LDA predicts that tetragonal caesium superoxide (at 2 GPa) has a calculated band gap E_g of 0.00 eV.
HSE06@PBE gives thortveitite-type cadmium diarsenate (+1.5% biaxial strain in the (001) plane) a calculated band gap E_g of 3.17 eV.
PBE0@PBE predicts that the indium aluminum oxide InAlO3 (#161) (+4.5% biaxial strain in the (0001) plane) has a calculated band gap E_g of 3.88 eV.
PBE predicts that intermetallic Rb2BiPb3 (#166) has a calculated band gap E_g of 0.00 eV.
revTPSS gives intermetallic LaIr5 (#191) a calculated band gap E_g of 0.00 eV. Measurements on it find a band gap of 0 eV (D2d, a metal, no gap).
GW (G0W0@LDA) gives 1T-hafnium disulphide (#164) (+0.8% biaxial strain in the (0001) plane) a calculated band gap E_g of 1.87 eV. Experiment gives unstrained HfS2 (P-3m1) a band gap of 1.96 eV.
HSE06@PBE gives a 2D sheet of zirconium tin sulfide ZrSnS4 (+3% uniaxial strain in its plane, at right angles to a shortest lattice vector) a calculated band gap E_g of 1.02 eV.
r2SCAN predicts that ordered Sc0.5In0.5N (#166) (+0.5% biaxial strain in the (0001) plane) has a calculated band gap E_g of 1.48 eV.